Formula	Functional	Remark	Result
kagome CoSn(0001) on top of fcc aluminum(111), fit 2	r2SCAN+rVV10	-	ideal work of separation 3.43 J/m^2; shortest nearest-neighbor distance across the interface 2.30 Å; work function of CoSn minus that of Al 0.569 eV
δ-NbN(100) contact on cubic rubidium hexachlorotellurate (100)	r2SCAN+rVV10 with HSE06 band edges	this method failed a lab check: a barrier's change between two metals on one substrate	ΦBn 0.930 eV; ΦBp 2.15 eV
rhombohedral PdCoO2(01-15) on top of fcc rhodium(111)	r2SCAN+rVV10	-	ideal work of separation 2.93 J/m^2; shortest nearest-neighbor distance across the interface 2.12 Å; work function of PdCoO2 minus that of Rh -1.07 eV
cubic tantalum nitride (100) on top of trigonal tellurium(10-10)	r2SCAN+rVV10	-	shortest nearest-neighbor distance across the interface 2.84 Å; dipole-induced potential shift at the interface -1.65 eV
rhombohedral Ba3Nb2O8(01-12)/orthorhombic bismuth oxysulfide (110) heterojunction	r2SCAN+rVV10 with HSE06 band edges	-	barrier height for holes going from Ba3Nb2O8 to Bi2O2S -2.31 eV; barrier height for electrons going from Bi2O2S to Ba3Nb2O8 2.55 eV
orthorhombic Rb2PtS2(011) on top of tetragonal Cu2CdSiTe4(103)	r2SCAN+rVV10	-	ideal work of separation 0.525 J/m^2; shortest nearest-neighbor distance across the interface 2.20 Å; dipole-induced potential shift at the interface -1.69 eV
CaFe2O4-type strontium indate (100) on top of hexagonal boron nitride (0001)	r2SCAN+rVV10	-	ideal work of separation 0.648 J/m^2; shortest nearest-neighbor distance across the interface 1.49 Å; dipole-induced potential shift at the interface -1.06 eV
tetragonal lithium hydroxide (001)/kesterite CZTS(001) heterojunction	r2SCAN+rVV10 with HSE06 band edges	-	barrier height for holes going from LiOH to Cu2ZnSnS4 -3.31 eV; barrier height for electrons going from Cu2ZnSnS4 to LiOH 1.55 eV